Relaxed structures from a DFT study of an adatom of Zn on free-standing monolayer 2H-MoS2

They can include metastable forms and reference structures, such as a clean host or a free molecule. Learned potentials proposed many of the starting structures, and made any amorphous part.

A slab (Mo36S72Zn, charge -1, net moment 1 μB), relaxed in r2SCAN+rVV10:
109
Lattice="19.0338 0 0 -9.5169 16.4837 0 0 0 19" pbc="T T F"
S 0 1.829 6.642
S 3.173 1.83 6.636
S 6.347 1.831 6.634
S 9.517 1.831 6.635
S 12.689 1.83 6.636
S 15.863 1.832 6.637
S -1.588 4.577 6.636
S 1.587 4.577 6.635
S 4.758 4.579 6.634
S 7.931 4.577 6.634
S 11.104 4.578 6.635
S 14.274 4.58 6.636
S -3.172 7.326 6.635
S -0.001 7.326 6.635
S 3.171 7.325 6.634
S 6.345 7.325 6.634
S 9.516 7.326 6.634
S 12.688 7.325 6.635
S -4.759 10.074 6.636
S -1.587 10.073 6.636
S 1.587 10.074 6.635
S 4.758 10.074 6.635
S 7.93 10.072 6.635
S 11.103 10.073 6.635
S -6.347 12.82 6.637
S -3.172 12.821 6.636
S 0 12.821 6.636
S 3.173 12.821 6.636
S 6.347 12.821 6.636
S 9.516 12.821 6.637
S -7.933 15.57 6.642
S -4.76 15.569 6.637
S -1.586 15.566 6.636
S 1.588 15.567 6.636
S 4.76 15.57 6.637
S 7.934 15.57 6.643
Mo 0.001 0.001 8.202
Mo 3.174 0.002 8.191
Mo 6.346 0 8.189
Mo 9.517 -0.001 8.189
Mo 12.689 0 8.19
Mo 15.862 0.003 8.191
Mo 1.59 2.747 8.19
Mo 4.761 2.748 8.188
Mo 7.932 2.747 8.188
Mo 11.103 2.747 8.189
Mo 14.274 2.748 8.19
Mo 17.445 2.748 8.191
Mo -3.173 5.495 8.189
Mo 0 5.494 8.189
Mo 3.173 5.495 8.188
Mo 6.345 5.494 8.187
Mo 9.517 5.494 8.188
Mo 12.689 5.495 8.189
Mo -4.759 8.242 8.189
Mo -1.587 8.242 8.189
Mo 1.586 8.242 8.188
Mo 4.758 8.241 8.187
Mo 7.93 8.241 8.188
Mo 11.102 8.241 8.188
Mo -6.346 10.988 8.189
Mo -3.173 10.989 8.189
Mo 0 10.989 8.189
Mo 3.172 10.989 8.189
Mo 6.344 10.988 8.188
Mo 9.516 10.987 8.189
Mo -4.759 13.737 8.19
Mo -1.586 13.736 8.189
Mo 1.587 13.736 8.189
Mo 4.76 13.737 8.19
Mo 7.932 13.734 8.191
Mo 11.101 13.734 8.191
S 0.001 1.84 9.748
S 3.177 1.833 9.745
S 6.347 1.832 9.742
S 9.517 1.832 9.742
S 12.688 1.831 9.743
S 15.859 1.834 9.747
S -1.588 4.58 9.743
S 1.588 4.581 9.743
S 4.759 4.58 9.741
S 7.93 4.578 9.741
S 11.103 4.579 9.742
S 14.274 4.58 9.743
S -3.172 7.327 9.742
S -0.001 7.327 9.742
S 3.172 7.325 9.741
S 6.345 7.325 9.741
S 9.516 7.326 9.741
S 12.688 7.325 9.742
S -4.759 10.074 9.743
S -1.587 10.073 9.743
S 1.587 10.073 9.742
S 4.758 10.073 9.741
S 7.93 10.07 9.742
S 11.103 10.071 9.742
S -6.345 12.818 9.744
S -3.172 12.821 9.743
S 0 12.821 9.743
S 3.173 12.82 9.742
S 6.345 12.818 9.744
S 9.516 12.817 9.746
S -7.924 15.564 9.749
S -4.757 15.569 9.743
S -1.586 15.567 9.742
S 1.587 15.567 9.743
S 4.757 15.569 9.744
S 7.925 15.564 9.748
Zn 0.003 0.003 12.366

A slab (Mo36S72Zn, charge -2), relaxed in r2SCAN+rVV10:
109
Lattice="19.0338 0 0 -9.5169 16.4837 0 0 0 19" pbc="T T F"
S 3.175 1.833 6.647
S 6.348 1.832 6.645
S 9.52 1.833 6.647
S -1.583 4.577 6.65
S 1.589 4.579 6.647
S 4.761 4.58 6.645
S 7.934 4.58 6.645
S 11.106 4.579 6.647
S 14.278 4.577 6.65
S -3.169 7.326 6.647
S 0.003 7.326 6.646
S 3.175 7.327 6.645
S 6.348 7.327 6.645
S 9.52 7.327 6.645
S 12.692 7.327 6.646
S -4.756 10.074 6.646
S -1.583 10.074 6.646
S 1.59 10.075 6.646
S 4.762 10.075 6.647
S 7.933 10.075 6.647
S 11.105 10.075 6.646
S -6.343 12.823 6.647
S -3.169 12.822 6.646
S 0.005 12.823 6.647
S 9.517 12.823 6.65
S -7.93 15.57 6.65
S -4.756 15.569 6.646
S -1.582 15.569 6.647
S 0.003 1.832 6.65
S 12.692 1.832 6.651
S 15.864 1.829 6.658
S 3.177 12.823 6.65
S 6.347 12.822 6.651
S 1.591 15.57 6.65
S 4.765 15.571 6.658
S 7.93 15.57 6.658
Mo 0.004 0.004 8.203
Mo 3.176 0.001 8.199
Mo 6.348 0.001 8.197
Mo 9.519 0.001 8.199
Mo 12.69 0.004 8.204
Mo 15.865 0.001 8.214
Mo -1.58 2.748 8.203
Mo 1.591 2.749 8.2
Mo 4.762 2.748 8.197
Mo 7.933 2.748 8.197
Mo 11.104 2.749 8.2
Mo 14.275 2.749 8.204
Mo -3.17 5.495 8.2
Mo 0.004 5.496 8.199
Mo 3.176 5.496 8.197
Mo 6.347 5.495 8.196
Mo 9.519 5.496 8.197
Mo 12.691 5.496 8.199
Mo -4.755 8.243 8.197
Mo -1.583 8.243 8.197
Mo 1.589 8.243 8.197
Mo 4.761 8.242 8.197
Mo 7.934 8.242 8.197
Mo 11.106 8.243 8.197
Mo -6.342 10.99 8.197
Mo -3.169 10.99 8.197
Mo 0.003 10.99 8.197
Mo 3.175 10.989 8.199
Mo 6.347 10.988 8.2
Mo 9.52 10.989 8.199
Mo -7.928 13.737 8.2
Mo -4.756 13.737 8.197
Mo -1.583 13.737 8.198
Mo 1.59 13.738 8.2
Mo 4.763 13.734 8.204
Mo 7.932 13.734 8.204
S 3.177 1.833 9.75
S 6.347 1.833 9.748
S 1.591 4.581 9.75
S 4.762 4.58 9.748
S 7.933 4.58 9.748
S 11.104 4.582 9.75
S -3.169 7.328 9.749
S 0.003 7.328 9.749
S 3.175 7.327 9.748
S 6.347 7.326 9.748
S 9.52 7.327 9.748
S 12.692 7.328 9.749
S -4.755 10.074 9.748
S -1.583 10.074 9.748
S 1.588 10.073 9.749
S 7.934 10.072 9.75
S 11.107 10.074 9.749
S -6.341 12.821 9.749
S -3.169 12.821 9.748
S 0.002 12.821 9.749
S -4.755 15.569 9.749
S -1.584 15.569 9.749
S 0.008 1.835 9.756
S 9.517 1.833 9.75
S 12.687 1.836 9.756
S 15.864 1.84 9.759
S -1.582 4.583 9.752
S 14.277 4.583 9.752
S 4.761 10.072 9.75
S 3.173 12.819 9.753
S 6.348 12.816 9.756
S 9.522 12.819 9.752
S -7.925 15.569 9.752
S 1.586 15.569 9.753
S 4.755 15.565 9.759
S 7.94 15.565 9.759
Zn 6.33 16.478 12.355

A slab (Mo36S72Zn, charge -2), relaxed in r2SCAN+rVV10:
109
Lattice="19.0338 0 0 -9.5169 16.4837 0 0 0 19" pbc="T T F"
S -0.006 1.835 6.628
S 3.168 1.835 6.62
S 6.34 1.835 6.618
S 9.512 1.835 6.617
S 12.684 1.835 6.619
S 15.859 1.834 6.626
S -1.59 4.579 6.625
S 1.581 4.583 6.621
S 4.753 4.583 6.618
S 7.925 4.583 6.616
S 11.098 4.583 6.616
S 14.271 4.584 6.617
S -3.176 7.328 6.62
S -0.005 7.328 6.621
S 3.167 7.33 6.619
S 6.339 7.331 6.617
S 9.512 7.331 6.615
S 12.685 7.331 6.616
S -4.763 10.078 6.618
S -1.59 10.077 6.62
S 1.581 10.078 6.62
S 4.753 10.078 6.619
S 7.925 10.078 6.618
S 11.098 10.078 6.617
S -6.35 12.826 6.62
S -3.177 12.825 6.619
S -0.004 12.825 6.62
S 3.169 12.826 6.622
S 6.34 12.825 6.621
S 9.512 12.825 6.62
S -7.938 15.574 6.625
S -4.765 15.573 6.621
S -1.591 15.572 6.619
S 1.583 15.572 6.62
S 4.757 15.574 6.626
S 7.926 15.574 6.627
Mo -0.004 0.004 8.181
Mo 3.168 0.005 8.174
Mo 6.34 0.004 8.17
Mo 9.512 0.004 8.17
Mo 12.684 0.005 8.173
Mo 15.857 0.004 8.181
Mo 1.586 2.753 8.172
Mo 4.755 2.752 8.17
Mo 7.926 2.752 8.168
Mo 11.097 2.752 8.168
Mo 14.267 2.755 8.169
Mo 17.442 2.751 8.181
Mo -0.004 5.498 8.174
Mo 3.168 5.499 8.17
Mo 6.34 5.499 8.168
Mo 9.512 5.499 8.167
Mo 12.684 5.499 8.168
Mo 15.856 5.498 8.172
Mo -1.59 8.246 8.171
Mo 1.582 8.246 8.171
Mo 4.754 8.245 8.169
Mo 7.926 8.246 8.168
Mo 11.098 8.246 8.167
Mo 14.271 8.246 8.169
Mo -3.177 10.994 8.17
Mo -0.005 10.993 8.171
Mo 3.168 10.993 8.171
Mo 6.34 10.992 8.17
Mo 9.512 10.992 8.169
Mo 12.685 10.993 8.17
Mo -4.763 13.741 8.171
Mo -1.591 13.741 8.17
Mo 1.582 13.741 8.172
Mo 4.755 13.74 8.175
Mo 7.926 13.736 8.171
Mo 11.098 13.74 8.174
S 0.001 1.838 9.729
S 3.172 1.838 9.724
S 6.342 1.836 9.721
S 9.511 1.837 9.72
S 12.681 1.838 9.722
S 15.85 1.84 9.725
S -1.592 4.586 9.729
S 1.585 4.585 9.724
S 4.756 4.584 9.721
S 7.927 4.584 9.719
S 11.097 4.584 9.718
S 14.267 4.585 9.722
S -3.178 7.331 9.722
S -0.004 7.331 9.723
S 3.169 7.331 9.722
S 6.341 7.33 9.72
S 9.512 7.33 9.718
S 12.683 7.33 9.719
S -4.763 10.077 9.721
S -1.591 10.078 9.722
S 1.581 10.077 9.723
S 4.754 10.076 9.722
S 7.926 10.075 9.72
S 11.098 10.076 9.72
S -6.349 12.823 9.723
S -3.177 12.825 9.722
S -0.005 12.825 9.723
S 3.167 12.824 9.724
S 6.341 12.821 9.725
S 9.512 12.82 9.724
S -7.932 15.571 9.729
S -4.761 15.572 9.723
S -1.591 15.573 9.721
S 1.58 15.573 9.723
S 4.75 15.572 9.73
S 7.927 15.566 9.729
Zn 17.419 0.923 12.385

A slab (Mo36S72Zn, charge -2, net moment 2 μB), relaxed in r2SCAN+rVV10:
109
Lattice="19.0338 0 0 -9.5169 16.4837 0 0 0 19" pbc="T T F"
S -0.002 1.831 6.614
S 3.171 1.831 6.605
S 6.344 1.831 6.603
S 9.517 1.831 6.603
S 12.689 1.831 6.605
S 15.863 1.831 6.614
S -1.587 4.576 6.611
S 1.585 4.579 6.605
S 4.757 4.579 6.602
S 7.929 4.578 6.601
S 11.103 4.579 6.602
S 14.275 4.58 6.605
S -3.173 7.325 6.606
S -0.001 7.325 6.606
S 3.171 7.327 6.603
S 6.343 7.326 6.601
S 9.516 7.326 6.601
S 12.689 7.326 6.602
S -4.759 10.074 6.604
S -1.586 10.074 6.605
S 1.586 10.074 6.604
S 4.757 10.074 6.603
S 7.93 10.073 6.602
S 11.103 10.073 6.603
S -6.346 12.822 6.606
S -3.173 12.822 6.605
S 0.001 12.822 6.605
S 3.174 12.823 6.606
S 6.344 12.821 6.605
S 9.517 12.82 6.605
S -7.934 15.57 6.612
S -4.761 15.568 6.606
S -1.586 15.568 6.604
S 1.588 15.569 6.606
S 4.763 15.57 6.611
S 7.931 15.57 6.614
Mo 0.001 0 8.167
Mo 3.172 0.001 8.159
Mo 6.344 0 8.155
Mo 9.517 0 8.155
Mo 12.69 0.001 8.159
Mo 15.862 0 8.167
Mo -1.586 2.749 8.167
Mo 4.759 2.748 8.155
Mo 7.93 2.747 8.153
Mo 11.102 2.748 8.155
Mo 1.59 2.75 8.156
Mo 14.271 2.75 8.156
Mo 0 5.495 8.159
Mo 3.173 5.495 8.155
Mo 6.344 5.495 8.152
Mo 9.516 5.494 8.152
Mo 12.687 5.496 8.155
Mo 15.86 5.494 8.159
Mo -4.76 8.242 8.155
Mo -1.587 8.243 8.157
Mo 1.585 8.243 8.155
Mo 4.758 8.242 8.153
Mo 7.929 8.241 8.152
Mo 11.102 8.241 8.153
Mo -6.346 10.989 8.155
Mo -3.173 10.99 8.155
Mo 0 10.99 8.155
Mo 3.172 10.99 8.155
Mo 6.344 10.988 8.155
Mo 9.516 10.987 8.155
Mo -7.932 13.736 8.159
Mo -4.759 13.737 8.157
Mo -1.586 13.737 8.155
Mo 1.587 13.737 8.156
Mo 4.76 13.737 8.159
Mo 7.931 13.732 8.156
S 0.006 1.835 9.714
S 3.176 1.834 9.709
S 6.345 1.832 9.705
S 9.515 1.832 9.705
S 12.685 1.834 9.709
S 15.856 1.836 9.713
S -1.587 4.584 9.715
S 1.589 4.582 9.709
S 4.759 4.58 9.705
S 7.93 4.579 9.704
S 11.1 4.58 9.705
S 14.27 4.582 9.709
S -3.174 7.328 9.708
S 0 7.328 9.708
S 3.173 7.327 9.705
S 6.344 7.325 9.704
S 9.515 7.325 9.703
S 12.687 7.327 9.706
S -4.759 10.074 9.706
S -1.586 10.075 9.707
S 1.586 10.074 9.706
S 4.758 10.072 9.705
S 7.93 10.071 9.705
S 11.102 10.071 9.706
S -6.344 12.819 9.708
S -3.172 12.821 9.707
S 0 12.821 9.707
S 3.172 12.82 9.708
S 6.345 12.816 9.709
S 9.517 12.815 9.709
S -7.927 15.566 9.715
S -4.757 15.568 9.708
S -1.586 15.569 9.706
S 1.585 15.569 9.708
S 4.756 15.567 9.715
S 7.931 15.561 9.714
Zn 17.435 0.912 12.399

A slab (Mo36S72Zn, charge +2), relaxed in HSE06:
109
Lattice="18.902 0 0 -9.451 16.3696 0 0 0 19" pbc="T T F"
S 6.302 1.819 7.244
S 9.451 1.819 7.244
S 1.577 4.543 7.249
S 4.728 4.545 7.245
S 7.876 4.546 7.244
S 11.024 4.545 7.245
S 14.175 4.543 7.249
S -3.152 7.274 7.245
S 0.002 7.274 7.245
S 3.154 7.275 7.249
S 12.598 7.275 7.249
S -1.575 10.006 7.245
S -3.152 12.735 7.249
S 0.002 12.735 7.249
S -1.575 15.463 7.245
S 0.005 1.807 7.277
S 3.153 1.816 7.258
S 12.6 1.816 7.258
S 15.747 1.808 7.277
S -1.575 4.537 7.254
S 6.304 7.274 7.258
S 9.448 7.274 7.257
S -4.734 10.008 7.254
S 1.584 10.008 7.254
S 4.738 10.005 7.276
S 7.876 10 7.285
S 11.015 10.004 7.276
S -6.307 12.741 7.276
S 3.158 12.741 7.276
S 6.297 12.729 7.312
S 9.456 12.729 7.312
S -7.873 15.461 7.285
S -4.726 15.463 7.258
S 1.577 15.463 7.258
S 4.723 15.461 7.285
S 7.876 15.465 7.312
Mo 0.023 0.008 8.85
Mo 3.163 0.006 8.82
Mo 6.305 0.003 8.797
Mo 9.447 0.003 8.797
Mo 12.59 0.006 8.82
Mo 15.729 0.008 8.85
Mo -1.575 2.727 8.817
Mo 1.583 2.734 8.809
Mo 4.731 2.73 8.797
Mo 7.876 2.728 8.793
Mo 11.021 2.73 8.797
Mo 14.169 2.734 8.809
Mo -3.151 5.456 8.796
Mo 0.002 5.456 8.796
Mo 3.153 5.455 8.795
Mo 6.302 5.45 8.797
Mo 9.45 5.45 8.797
Mo 12.599 5.455 8.795
Mo -4.726 8.183 8.796
Mo -1.575 8.184 8.791
Mo 1.576 8.183 8.796
Mo 4.724 8.175 8.809
Mo 7.876 8.171 8.82
Mo 11.029 8.175 8.809
Mo -6.301 10.913 8.817
Mo -3.149 10.914 8.796
Mo 0 10.914 8.796
Mo 3.151 10.913 8.817
Mo 6.305 10.888 8.85
Mo 9.447 10.888 8.85
Mo -4.716 13.644 8.809
Mo -1.575 13.644 8.795
Mo 1.566 13.644 8.809
Mo 7.876 13.641 8.836
Mo -7.856 13.656 8.85
Mo 4.707 13.657 8.85
S 6.307 1.822 10.345
S 9.445 1.822 10.345
S 4.728 4.546 10.346
S 7.876 4.54 10.345
S 11.025 4.546 10.346
S 1.58 4.558 10.349
S 14.172 4.558 10.349
S -3.148 7.276 10.342
S -0.002 7.276 10.342
S 3.143 7.265 10.349
S 12.61 7.265 10.349
S -1.575 10.001 10.342
S -3.138 12.729 10.349
S -0.012 12.729 10.349
S -1.575 15.462 10.346
S 3.166 1.835 10.357
S 12.586 1.835 10.357
S 0.016 1.853 10.37
S 15.736 1.853 10.37
S -1.575 4.559 10.351
S 6.294 7.253 10.357
S 9.458 7.253 10.357
S -4.715 9.997 10.351
S 1.565 9.997 10.351
S 4.703 9.972 10.37
S 7.876 9.961 10.384
S 11.049 9.972 10.37
S -6.262 12.728 10.37
S 3.112 12.728 10.37
S 6.255 12.705 10.396
S 9.498 12.705 10.396
S -7.839 15.481 10.384
S -4.703 15.465 10.357
S 1.553 15.465 10.357
S 4.689 15.481 10.384
S 7.876 15.513 10.397
Zn 7.877 13.64 11.756

A slab (Mo36S72Zn, charge +1, net moment 1 μB), relaxed in HSE06:
109
Lattice="18.902 0 0 -9.451 16.3696 0 0 0 19" pbc="T T F"
S 0 1.82 7.085
S 3.153 1.82 7.071
S 6.301 1.82 7.057
S 9.451 1.82 7.051
S 12.601 1.82 7.057
S 15.749 1.82 7.071
S -1.578 4.541 7.067
S 1.578 4.541 7.067
S 4.727 4.546 7.057
S 7.876 4.547 7.051
S 11.026 4.547 7.051
S 14.175 4.546 7.057
S -3.151 7.273 7.054
S 0 7.269 7.057
S 3.151 7.273 7.054
S 6.302 7.274 7.051
S 9.451 7.274 7.051
S 12.6 7.274 7.051
S -4.727 10.003 7.054
S -1.576 10.003 7.052
S 1.576 10.003 7.052
S 4.728 10.003 7.054
S 7.877 10.002 7.057
S 11.025 10.002 7.057
S -6.307 12.732 7.067
S -3.155 12.734 7.056
S 0 12.733 7.052
S 3.155 12.734 7.057
S 6.308 12.732 7.067
S 9.451 12.729 7.071
S -7.874 15.459 7.085
S -4.729 15.465 7.067
S -1.576 15.461 7.054
S 1.576 15.461 7.054
S 4.729 15.465 7.067
S 7.874 15.459 7.085
Mo 0 0 8.622
Mo 3.16 0.01 8.626
Mo 6.305 0.002 8.607
Mo 9.451 0.001 8.601
Mo 12.597 0.002 8.607
Mo 15.742 0.01 8.626
Mo 1.589 2.731 8.626
Mo 4.733 2.732 8.612
Mo 7.878 2.73 8.601
Mo 11.024 2.73 8.601
Mo 14.17 2.732 8.612
Mo 17.313 2.731 8.626
Mo 0 5.454 8.611
Mo 3.154 5.459 8.607
Mo 6.304 5.457 8.601
Mo 9.451 5.456 8.599
Mo 12.599 5.457 8.601
Mo 15.748 5.459 8.607
Mo -1.576 8.184 8.601
Mo 1.576 8.184 8.601
Mo 4.727 8.184 8.601
Mo 7.877 8.181 8.601
Mo 11.026 8.181 8.601
Mo 14.175 8.184 8.601
Mo -3.151 10.912 8.601
Mo 0 10.913 8.599
Mo 3.151 10.912 8.601
Mo 6.3 10.908 8.607
Mo 9.451 10.905 8.612
Mo 12.602 10.908 8.607
Mo -4.727 13.642 8.611
Mo -1.575 13.642 8.601
Mo 1.575 13.642 8.601
Mo 4.727 13.642 8.611
Mo 7.88 13.627 8.626
Mo 11.023 13.627 8.626
S 9.451 1.82 10.149
S 7.879 4.548 10.149
S 11.023 4.548 10.149
S 6.302 7.274 10.149
S 9.451 7.271 10.149
S 12.6 7.274 10.15
S -1.574 10.004 10.148
S 1.575 10.004 10.148
S 0 12.731 10.148
S 0 1.836 10.173
S 3.172 1.831 10.17
S 6.312 1.822 10.155
S 12.59 1.822 10.155
S 15.73 1.831 10.17
S -1.583 4.562 10.161
S 1.583 4.562 10.161
S 4.734 4.555 10.155
S 14.168 4.555 10.155
S -3.152 7.28 10.151
S 0 7.28 10.152
S 3.153 7.28 10.151
S -4.722 9.999 10.151
S 4.722 9.999 10.151
S 7.873 9.992 10.155
S 11.029 9.992 10.155
S -6.291 12.717 10.161
S -3.146 12.729 10.152
S 3.147 12.729 10.152
S 6.291 12.717 10.161
S 9.451 12.707 10.17
S -7.861 15.451 10.172
S -4.708 15.459 10.161
S -1.569 15.459 10.151
S 1.57 15.459 10.151
S 4.708 15.459 10.161
S 7.861 15.451 10.172
Zn -9.45 16.368 11.949

A slab (Mo36S72Zn, charge +1, net moment 1 μB), relaxed in HSE06:
109
Lattice="18.902 0 0 -9.451 16.3696 0 0 0 19" pbc="T T F"
S 0.003 1.813 7.066
S 3.152 1.818 7.057
S 6.301 1.819 7.05
S 9.451 1.819 7.05
S 12.6 1.818 7.057
S 15.749 1.813 7.066
S -1.575 4.542 7.056
S 1.576 4.546 7.053
S 4.727 4.546 7.051
S 7.876 4.546 7.05
S 11.025 4.546 7.051
S 14.176 4.546 7.053
S -3.151 7.275 7.052
S 0.001 7.275 7.052
S 3.152 7.275 7.053
S 6.302 7.274 7.057
S 9.45 7.274 7.057
S 12.6 7.275 7.053
S -4.73 10.006 7.056
S -1.575 10.005 7.052
S 1.58 10.006 7.056
S 4.732 10.004 7.066
S 7.876 10.001 7.07
S 11.02 10.004 7.066
S -6.304 12.737 7.066
S -3.151 12.733 7.053
S 0.001 12.733 7.053
S 3.154 12.737 7.066
S 6.299 12.731 7.083
S 9.453 12.731 7.083
S -7.873 15.462 7.07
S -4.725 15.462 7.057
S -1.575 15.461 7.051
S 1.575 15.462 7.057
S 4.723 15.462 7.07
S 7.876 15.462 7.083
Mo 0.014 0.003 8.624
Mo 3.157 0.004 8.611
Mo 6.303 0.002 8.601
Mo 9.449 0.002 8.601
Mo 12.594 0.004 8.611
Mo 15.738 0.003 8.624
Mo -1.575 2.726 8.61
Mo 1.579 2.731 8.607
Mo 4.728 2.729 8.601
Mo 7.876 2.728 8.599
Mo 11.023 2.729 8.601
Mo 14.173 2.731 8.607
Mo -3.151 5.456 8.601
Mo 0.001 5.456 8.601
Mo 3.152 5.456 8.6
Mo 6.301 5.454 8.601
Mo 9.451 5.454 8.601
Mo 12.6 5.456 8.6
Mo -4.726 8.184 8.601
Mo -1.575 8.185 8.599
Mo 1.576 8.184 8.601
Mo 4.725 8.18 8.607
Mo 7.876 8.177 8.611
Mo 11.027 8.18 8.607
Mo -6.302 10.914 8.61
Mo -3.15 10.914 8.601
Mo 0 10.914 8.601
Mo 3.152 10.914 8.61
Mo 6.305 10.9 8.624
Mo 9.447 10.9 8.624
Mo -4.721 13.643 8.607
Mo -1.575 13.643 8.6
Mo 1.571 13.643 8.607
Mo 7.876 13.641 8.619
Mo -7.866 13.651 8.624
Mo 4.716 13.651 8.624
S 6.304 1.821 10.149
S 9.448 1.821 10.149
S 4.727 4.546 10.149
S 7.876 4.544 10.149
S 11.025 4.546 10.149
S -3.149 7.276 10.148
S -0.001 7.276 10.148
S -1.575 10.003 10.148
S -1.575 15.461 10.149
S 0.008 1.834 10.16
S 3.159 1.827 10.155
S 12.593 1.827 10.155
S 15.744 1.834 10.16
S -1.575 4.551 10.151
S 1.578 4.552 10.151
S 14.174 4.552 10.151
S 3.147 7.271 10.151
S 6.298 7.264 10.155
S 9.454 7.264 10.155
S 12.605 7.271 10.151
S -4.722 10.001 10.151
S 1.572 10.001 10.151
S 4.716 9.989 10.16
S 7.876 9.979 10.169
S 11.035 9.989 10.16
S -6.284 12.731 10.16
S -3.145 12.731 10.151
S -0.005 12.731 10.151
S 3.134 12.731 10.16
S 6.286 12.723 10.171
S 9.466 12.723 10.17
S -7.855 15.472 10.169
S -4.714 15.463 10.155
S 1.564 15.463 10.155
S 4.705 15.472 10.169
S 7.876 15.477 10.171
Zn 7.877 13.641 11.95

A slab (Mo36S72Zn), relaxed in HSE06:
109
Lattice="18.902 0 0 -9.451 16.3696 0 0 0 19" pbc="T T F"
S 0.001 1.818 6.226
S 3.151 1.818 6.226
S 6.301 1.818 6.225
S 9.452 1.818 6.225
S 12.602 1.818 6.225
S 15.752 1.818 6.226
S -1.575 4.546 6.226
S 1.576 4.546 6.225
S 4.726 4.547 6.225
S 7.876 4.547 6.225
S 11.027 4.547 6.225
S 14.177 4.547 6.225
S -3.15 7.275 6.225
S 0.001 7.275 6.225
S 3.151 7.275 6.225
S 6.301 7.275 6.225
S 9.452 7.275 6.225
S 12.602 7.275 6.225
S -4.725 10.004 6.226
S -1.575 10.003 6.225
S 1.576 10.003 6.225
S 4.727 10.004 6.226
S 7.877 10.004 6.227
S 11.026 10.004 6.226
S -6.301 12.732 6.226
S -3.15 12.732 6.225
S 0.001 12.732 6.225
S 3.152 12.732 6.226
S 6.303 12.732 6.229
S 9.45 12.732 6.229
S -7.876 15.46 6.227
S -4.725 15.46 6.226
S -1.575 15.46 6.225
S 1.576 15.46 6.225
S 4.727 15.46 6.227
S 7.876 15.458 6.229
Mo 0.001 0 7.775
Mo 3.151 0 7.774
Mo 6.301 0 7.773
Mo 9.451 0 7.773
Mo 12.602 0 7.773
Mo 15.752 0 7.775
Mo -1.575 2.728 7.774
Mo 1.576 2.728 7.773
Mo 4.726 2.728 7.773
Mo 7.876 2.728 7.773
Mo 11.027 2.728 7.773
Mo 14.177 2.728 7.773
Mo -3.15 5.456 7.773
Mo 0.001 5.456 7.773
Mo 3.151 5.456 7.773
Mo 6.301 5.456 7.773
Mo 9.452 5.456 7.773
Mo 12.602 5.456 7.773
Mo -4.725 8.184 7.773
Mo -1.575 8.184 7.773
Mo 1.576 8.184 7.773
Mo 4.726 8.184 7.773
Mo 7.876 8.184 7.773
Mo 11.027 8.184 7.773
Mo -6.3 10.913 7.774
Mo -3.15 10.913 7.773
Mo 0.001 10.913 7.773
Mo 3.151 10.913 7.774
Mo 6.302 10.912 7.775
Mo 9.451 10.912 7.775
Mo -7.875 13.641 7.775
Mo -4.725 13.641 7.773
Mo -1.575 13.641 7.773
Mo 1.576 13.641 7.773
Mo 4.726 13.641 7.775
Mo 7.876 13.641 7.779
S 0.001 1.819 9.322
S 3.151 1.819 9.321
S 6.301 1.819 9.32
S 9.451 1.819 9.32
S 12.601 1.819 9.321
S 15.752 1.819 9.322
S -1.575 4.547 9.321
S 1.576 4.547 9.321
S 4.726 4.547 9.32
S 7.876 4.547 9.32
S 11.027 4.547 9.32
S 14.177 4.547 9.321
S -3.15 7.275 9.321
S 0.001 7.275 9.32
S 3.151 7.275 9.321
S 6.301 7.274 9.321
S 9.452 7.274 9.321
S 12.602 7.275 9.321
S -4.725 10.003 9.321
S -1.575 10.003 9.32
S 1.576 10.003 9.321
S 4.726 10.003 9.321
S 7.876 10.002 9.322
S 11.027 10.003 9.322
S -6.299 12.731 9.322
S -3.149 12.732 9.321
S 0 12.732 9.321
S 3.15 12.731 9.321
S 6.299 12.73 9.324
S 9.453 12.73 9.324
S -7.874 15.461 9.322
S -4.724 15.46 9.321
S -1.575 15.46 9.32
S 1.575 15.46 9.321
S 4.725 15.461 9.322
S 7.876 15.462 9.324
Zn 7.853 13.629 12.775
